LDA run on Ag3PSe4 in Pmn21, (100) surface, 7.8 Å film (remark: doubtful: it includes the strain energy of another functional's geometry) finished: specific surface energy = 0.39 J/m²
sX-LDA run on La4BBrCl4 in C2/m, (100) slab, 8.6 Å slab finished: electronic DOS in a window of about ±0.2 eV centered on the Fermi energy = 0.382 states/eV per atom
HSE run on Ni2CaO5 in Pmmn, (100) slab, 7.2 Å slab (remark: doubtful: it includes the strain energy of another functional's geometry) finished: specific surface energy = 0.74 J/m²
N12-SX run on NaAcTe2 in R-3m, (11-20) surface, 4.7 Å film finished: calculated minimum direct energy gap = 3.197 eV
r2SCAN-L run on InCa4Sb in P4/mmm, substitutional Cd impurity at the Sb site (CdSb), 1 out of 4 finished: electronic DOS in a window of about ±0.4 eV centered on the Fermi energy = 0.565 states/eV per atom
LAK run on Al2O3 in C2/c, (110) surface, 9.3 Å film finished: calculated minimum direct energy gap = 4.375 eV [observed: bulk Al2O3 (α (corundum), R-3c): band gap 9.0 eV (approximate value)]
HSE run on CaSbO4 in P-1 finished: calculated band-gap energy = 4.54 eV
optB88-vdW run on ZnSc3N in R-3c, (10-10) slab, 5.3 Å slab (remark: doubtful: it includes the strain energy of another functional's geometry) finished: specific surface energy = 2.00 J/m²
GGA-PBEsol run on Y4AsSe3 in Cmmm, substitutional I impurity at the Se site (ISe) (site 1 of 2), 1 out of 12 finished: electronic DOS in a window of about ±0.4 eV centered on the Fermi energy = 0.425 states/eV per atom
HSE run on MnPd4CuNi3 in Fmm2 finished: magnetization M = 0.84 μ_B/atom
SevenNet-0 (machine-learned potential) run on Nb8Ti in I4/mmm, substitutional Mo impurity at the Nb site (MoNb) (next to 6 Nb and 2 Ti), 1 out of 24 finished: ΔE_sub = -0.63 eV
HSE run on Ag3NO3Se in R3c, substitutional Co impurity at the Ag site (CoAg), 1 out of 12 finished: ΔE_sub = -0.31 eV
GGA-PBEsol run on WTa2 in P-3m1, (0001) slab, 8.5 Å slab finished: electronic DOS in a window of about ±0.2 eV centered on the Fermi energy = 0.968 states/eV per atom
GGA-PBEsol run on GaAlAsSb in Pmm2, (100) surface, 14.6 Å film finished: ionization potential (IP) = 4.68 eV
r2SCAN+SOC run on In3TiZr4 in I4/mmm, (100) slab, 10.8 Å slab finished: electronic DOS in a window of about ±0.2 eV centered on the Fermi energy = 0.944 states/eV per atom
r²SCAN run on SnThK2Se4 in P2/m, neutral Th-site vacancy (VTh), supercell size: 32 atoms finished: average outward breathing displacement of the defect's nearest neighbours = 0.275 Å, largest displacement magnitude among host-lattice atoms = 0.582 Å
r²SCAN run on ZnSc6Te2 in P-62m, substitutional Y impurity at the Sc site (YSc) (12-fold site), 1 out of 18 finished: electronic DOS in a window of about ±0.4 eV centered on the Fermi energy = 1.037 states/eV per atom
r2SCAN+SOC run on V2MoMn in Fm-3m finished: electronic DOS in a window of about ±0.4 eV centered on the Fermi energy = 0.618 states/eV per atom
MACE-MPA-0+D3(BJ) (machine-learned potential) run on Sr8N4O in F-43m finished: volume per atom = 24.1 A^3/atom
vdW-DF-cx run on Ir2SrAs2 in I4/mmm, (100) slab, 8.1 Å slab (remark: doubtful: it includes the strain energy of another functional's geometry) finished: specific surface energy = 1.17 J/m²
rVV10 run on Mg2Al2S3Te2 in P-3m1, sheet, 2 layers finished: conduction band minimum below the vacuum level = 3.31 eV
HSE run on Zn2HgCdS4 in Pm, substitutional Cu impurity at the Cd site (CuCd), 1 out of 4 finished: calculated max. energy gap near EF = 0.843 eV, total magnetic moment per cell = 1 μB, largest on-site spin moment = 0.491 μB
r²SCAN run on V4Ru4Ir5 in I4/m, (100) surface, 9.7 Å film finished: workfunction = 4.58 eV
PET-OMat-S (machine-learned potential) run on AlGa5P2As4 in Cm finished: bulk elastic modulus = 65 GPa